Within scalar-relativistic CCSD(T), an isolated neutral Ne–Ir atom pair (lowest electronic state found, relative to the separate atoms) (remark: not checked against measurements) is found to have an interaction energy at a separation of 0.3 Å of 4711.3 eV, an interaction energy at a separation of 0.35 Å of 3143.5 eV, an interaction energy at a separation of 0.4 Å of 2185.1 eV, an interaction energy at a separation of 0.45 Å of 1563.7 eV, an interaction energy at a separation of 0.5 Å of 1136.4 eV and an interaction energy at a separation of 0.6 Å of 617.4 eV. Within scalar-relativistic ωB97M-V, an isolated neutral Tc–Os atom pair (lowest electronic state found, relative to the separate atoms) (remark: not checked against measurements) is found to have an interaction energy at a separation of 0.35 Å of 10865.7 eV, an interaction energy at a separation of 0.4 Å of 7446.3 eV, an interaction energy at a separation of 0.45 Å of 5179.3 eV, an interaction energy at a separation of 0.5 Å of 3655.5 eV, an interaction energy at a separation of 0.6 Å of 1962.4 eV and an interaction energy at a separation of 0.7 Å of 1125.0 eV. Within scalar-relativistic r2SCAN, an isolated neutral B–Ar atom pair (lowest electronic state found, relative to the separate atoms) (remark: not checked against measurements) is found to have an interaction energy at a separation of 0.3 Å of 964.8 eV, an interaction energy at a separation of 0.35 Å of 671.6 eV, an interaction energy at a separation of 0.4 Å of 482.4 eV, an interaction energy at a separation of 0.45 Å of 357.8 eV, an interaction energy at a separation of 0.5 Å of 273.9 eV and an interaction energy at a separation of 0.6 Å of 172.8 eV. Within scalar-relativistic ωB97M-V, an isolated neutral Mn–Pt atom pair (lowest electronic state found, relative to the separate atoms) (remark: not checked against measurements; lacks spin-orbit coupling, which matters here) is found to have an interaction energy at a separation of 1 Å of 146.5 eV, an interaction energy at a separation of 1.1 Å of 89.60 eV, an interaction energy at a separation of 1.2 Å of 54.89 eV, an interaction energy at a separation of 1.3 Å of 33.85 eV, an interaction energy at a separation of 1.4 Å of 21.23 eV and an interaction energy at a separation of 1.5 Å of 12.77 eV. an isolated neutral Ru–Ir atom pair (lowest electronic state found, relative to the separate atoms) was studied in scalar-relativistic ωB97M-V (remark: not checked against measurements; lacks spin-orbit coupling, which matters here), where its interaction energy at a separation of 1.1 Å equals 143.9 eV, its interaction energy at a separation of 1.2 Å equals 85.43 eV, its interaction energy at a separation of 1.3 Å equals 49.73 eV, its interaction energy at a separation of 1.4 Å equals 27.99 eV, its interaction energy at a separation of 1.5 Å equals 14.92 eV and its interaction energy at a separation of 1.6 Å equals 7.210 eV. an isolated neutral Mn–Ga atom pair (lowest electronic state found, relative to the separate atoms) was studied in scalar-relativistic CCSD(T) (remark: not checked against measurements), where its interaction energy at a separation of 2.2 Å equals 0.317 eV. an isolated neutral H–W atom pair (lowest electronic state found, relative to the separate atoms) was studied in scalar-relativistic MP2 (remark: not checked against measurements), where its interaction energy at a separation of 0.07 Å equals 8085.9 eV, its interaction energy at a separation of 0.1 Å equals 4607.5 eV, its interaction energy at a separation of 0.125 Å equals 3158.0 eV, its interaction energy at a separation of 0.15 Å equals 2265.5 eV, its interaction energy at a separation of 0.2 Å equals 1261.3 eV and its interaction energy at a separation of 0.25 Å equals 763.2 eV. an isolated neutral Cd–Os atom pair (lowest electronic state found, relative to the separate atoms) was studied in scalar-relativistic MP2 (remark: not checked against measurements), where its interaction energy at a separation of 0.9 Å equals 442.5 eV and its interaction energy at a separation of 1 Å equals 275.7 eV.